## orthorhombic NbMo2 (space group Fmmm), (100) face, 6.3 Å film
RPBE results
density of states within about 0.2 eV of the Fermi level: 1.321 states/eV per atom

## hcp germanium (space group P63/mmc), (0001) face, 7.5 Å film
PW91 results
remark: doubtful
density of states within about 0.2 eV of the Fermi level: 0.639 states/eV per atom

## IrCuAl2, (110) film, about 8 Å thick, with Ga for the outermost Al
DFT (PBE) results
density of states within about 0.2 eV of the Fermi level: 0.447 states/eV per atom

## Zr2AlN MAX phase, (10-10) face, 5.6 Å film
DFT (PBEsol) results
density of states within about 0.2 eV of the Fermi level: 0.738 states/eV per atom

## cubic MgAg (space group Pm-3m)
revPBE results
density of states within about 0.2 eV of the Fermi level: 0.292 states/eV per atom
mean Fermi velocity: 12.69 10⁵ m/s

## hcp Pb (space group P63/mmc), (10-10) surface, 9.0 Å film
r2SCAN meta-GGA results
density of states within about 0.2 eV of the Fermi level: 0.577 states/eV per atom

## TiMo2 (space group Fmmm), (010) surface, 11.4 Å film
DFT (PBE) results
density of states within about 0.2 eV of the Fermi level: 1.082 states/eV per atom

## NiGe, (010) film, about 10 Å thick, with Pt for the outermost Ni
DFT-LDA results
density of states within about 0.2 eV of the Fermi level: 0.347 states/eV per atom

## trigonal HfTa2C3 (space group P-3m1), (10-10) face, 5.5 Å film
revPBE results
density of states within about 0.2 eV of the Fermi level: 0.506 states/eV per atom

## orthorhombic Co2PdNi (space group Pmmm), (110) face, 8.3 Å film
DFT (PBEsol) results
density of states within about 0.2 eV of the Fermi level: 1.223 states/eV per atom
spin polarisation near the Fermi level: -75.65 %
largest spin moment on one atom: 1.863 μB

## monoclinic ordered Ge0.75Sn0.25 (space group P21/m)
DFT (PBEsol) results
density of states within about 0.2 eV of the Fermi level: 0.141 states/eV per atom

## TiMoSe4 (space group Pmma), sheet, 2 layers
PBE+D2 results
density of states within about 0.2 eV of the Fermi level: 0.544 states/eV per atom